{"compound": "CrHO2Sr", "space_group": "P4/mmm", "method": "r2SCAN", "mean Bader basin volume (Sr) [Å³]": 15.2, "mean Bader basin volume (Cr) [Å³]": 8.3, "mean Bader basin volume (O) [Å³]": 12.3, "mean Bader basin volume (H) [Å³]": 6.8}
{"compound": "Ba3Nb6Si4O26", "space_group": "P-62m", "method": "r2SCAN", "mean Bader basin volume (Ba) [Å³]": 23.0, "mean Bader basin volume (Nb) [Å³]": 8.9, "mean Bader basin volume (Si) [Å³]": 2.8, "mean Bader basin volume (O) [Å³]": 15.3}
{"compound": "Ba2Ge3", "space_group": "Cmcm", "method": "r2SCAN", "mean Bader basin volume (Ba) [Å³]": 30.0, "mean Bader basin volume (Ge) [Å³]": 30.1}
{"compound": "ordered Hf0.25Zr0.5Ti0.25", "space_group": "I-4m2", "method": "r2SCAN", "mean Bader basin volume (Hf) [Å³]": 26.3, "mean Bader basin volume (Zr) [Å³]": 21.7, "mean Bader basin volume (Ti) [Å³]": 16.9}
{"compound": "FeI12Y7", "space_group": "R-3", "method": "r2SCAN+rVV10", "mean Bader basin volume (Y) [Å³]": 17.4, "mean Bader basin volume (Fe) [Å³]": 33.6, "mean Bader basin volume (I) [Å³]": 47.4}
{"compound": "La6BiSb2As3", "space_group": "C2/m", "method": "r2SCAN+rVV10", "mean Bader basin volume (La) [Å³]": 23.9, "mean Bader basin volume (Bi) [Å³]": 44.7, "mean Bader basin volume (Sb) [Å³]": 43.7, "mean Bader basin volume (As) [Å³]": 37.2}
{"compound": "Ag5Au6Bi", "space_group": "Immm", "method": "r2SCAN", "mean Bader basin volume (Ag) [Å³]": 16.2, "mean Bader basin volume (Au) [Å³]": 19.8, "mean Bader basin volume (Bi) [Å³]": 21.0}
{"compound": "BaO8P2Zn2", "space_group": "P21/c", "method": "r2SCAN", "mean Bader basin volume (Ba) [Å³]": 25.5, "mean Bader basin volume (Zn) [Å³]": 10.9, "mean Bader basin volume (P) [Å³]": 2.8, "mean Bader basin volume (O) [Å³]": 16.9}
{"compound": "Sr2MgIn3", "space_group": "Fmmm", "method": "r2SCAN", "mean Bader basin volume (Sr) [Å³]": 21.6, "mean Bader basin volume (Mg) [Å³]": 13.0, "mean Bader basin volume (In) [Å³]": 41.9}
{"compound": "AgAl2Br8Rb", "space_group": "P-3", "method": "r2SCAN+rVV10", "mean Bader basin volume (Rb) [Å³]": 31.1, "mean Bader basin volume (Ag) [Å³]": 20.0, "mean Bader basin volume (Al) [Å³]": 5.3, "mean Bader basin volume (Br) [Å³]": 38.7}
{"compound": "LaMg3Sc2", "space_group": "P4/mmm", "method": "r2SCAN", "mean Bader basin volume (La) [Å³]": 32.5, "mean Bader basin volume (Sc) [Å³]": 19.2, "mean Bader basin volume (Mg) [Å³]": 28.0}
{"compound": "SrScMg2In4", "space_group": "R-3m", "method": "r2SCAN", "mean Bader basin volume (Sr) [Å³]": 23.2, "mean Bader basin volume (Sc) [Å³]": 13.5, "mean Bader basin volume (Mg) [Å³]": 8.3, "mean Bader basin volume (In) [Å³]": 40.0}